Calculated properties

Task: estimate the r²SCAN result for Ca2La4Pd5Pt (I4/mmm, tetragonal).
Answer: volume 24 Å³/atom

Q: What does PET-OMat-S (machine-learned potential) give for CsLi2As (Pmmn, orthorhombic)?
A: The volume is 27 Å³/atom.

Task: estimate the DFT-LDA result for Y3InN (Pm-3m, cubic).
Answer: volume 21 Å³/atom

Q: What does vdW-DF3-opt2 give for BeZn2O3 (Imm2, orthorhombic)?
A: The volume is 10 Å³/atom.